Mg single atom + V_S(top) in free-standing 1T-ZrS2 monolayer, as-landed position, atom supplied from below
functional: r2SCAN+rVV10
QTAIM charge of Mg: 1.68 e
Mg magnetic moment (Hirshfeld): 0.01 μ_B
total magnetisation: 2 μ_B
nearest-neighbour Mg–S distance: 2.34 Å

Co/Si-terminated CoSi(100) with additional Co adatoms on top, in-plane cell area 1.17 nm²
functional: rev-vdW-DF2
remark: not checked against measurements; lies above a mixture of thinner and denser layers in rev-vdW-DF2; may be far too high, as forms that rebuild the surface were set aside
E_f per adsorbate at 12.8 nm⁻² (average, referenced to bulk Co): 0.54 eV

the gas-phase ion-pair formation e⁻ + AlF(NH2) → Al(NH2)⁺ + F⁻ + e⁻
functional: PBE0-D3(BJ)//ωB97X-D3(BJ)
remark: not checked against measurements
thermodynamic threshold (T = 0 K): 10.01 eV

orthorhombic-phase Hf0.5Zr0.5O2 with TiN(111) top and bottom electrodes, mean line of the regular Zr atoms 3 to 5.5 Å from the metal in the orthorhombic Hf0.5Zr0.5O2 in a stack
functional: PBEsol on r2SCAN geometries
remark: one small model of the interface
1σ site-to-site variation in initial-state ΔBE(Zr 3d): 0.06 eV